Compound & Symmetry & Method & Remark & Result \\
\hline
YRhAl4 & Cmcm & r²SCAN & - & width of the photon-energy range with hyperbolic dispersion 0.00 eV; average interband contribution to Im(ε) in the 800–2500 nm range 37 \\
C10H18CdO9 & C2/c & r2SCAN+rVV10 & - & distance between the nearest hydrogen and oxygen atoms 0.97 Å; distance between the nearest hydrogen and carbon atoms 1.08 Å; distance between the nearest carbon and oxygen atoms 1.26 Å; shortest C–C bond length 1.39 Å; distance between the nearest cadmium and oxygen atoms 2.28 Å \\
Hf2RhGe2 & C2/m & r²SCAN & - & mean Bader atomic volume of hafnium 14.9 Å³; mean Bader atomic volume of rhodium 19.0 Å³; mean Bader atomic volume of germanium 18.7 Å³ \\
SrAg2SiSe2S2 & C2 & r²SCAN & - & shear modulus 17.0 GPa; Young's modulus of elasticity 45.2 GPa; Poisson coefficient 0.33; ρ_calc 4.87 g/cm^3; incompressibility K 40.8 GPa; universal anisotropy index (5G_V/G_R + K_V/K_R − 6) 0.63 \\
CaY2MgAu4 & R-3m & r²SCAN & - & compression modulus 82 GPa \\
KIrF5 & C2/c & r2SCAN shifted to the HSE06 gap & - & real part of the refractive index at 589 nm with the electric field 18° off the a axis 1.66; refractive index at 589 nm for light polarized along b 1.67; n (λ = 589 nm, E at 14° to c) 1.70 \\
Ti5Ga & P-62m & r²SCAN & - & ε_2^inter(0.5 eV) 42; ε_2^inter(0.75 eV) 57; ε_2^inter(1 eV) 53; ε_2^inter(1.25 eV) 42; ε_2^inter(1.5 eV) 37; ε_2^inter(2 eV) 24 \\
SrLa5Mg6 & Immm & r²SCAN & - & logarithmic volume derivative of the magnetic moment 14.3; incompressibility K 30.9 GPa \\
Cs3PbMn2Cl9 & P-3m1 & r2SCAN+U+rVV10 & - & magnetic moment per atom 0.00 μB/atom \\
Zr4Bi3 & I-43d & r²SCAN & metallic, and in good metals electrons carry most of the heat & ratio of bulk modulus to shear modulus 1.87; speed of longitudinal sound waves 4.18 km/s; transverse acoustic velocity 2.33 km/s; average speed of sound 2.60 km/s; Debye temperature θ_D 266 K; κ_min 0.58 W/m-K \\
Sc4MgAg3 & Pmmm & r²SCAN & - & mean atomic volume 20.6 Å³/atom \\
Ti5Rh6Au & Immm & r²SCAN & - & n(Ti 3d) per atom summed over filled states 2.7; mean energy of the filled titanium 3d states measured from the Fermi level -2.81 eV; n(Rh 4d) per atom summed over filled states 8.3; mean energy of the filled rhodium 4d states measured from the Fermi level -3.29 eV; n(Au 5d) per atom summed over filled states 9.6; mean energy of the filled gold 5d states measured from the Fermi level -5.34 eV \\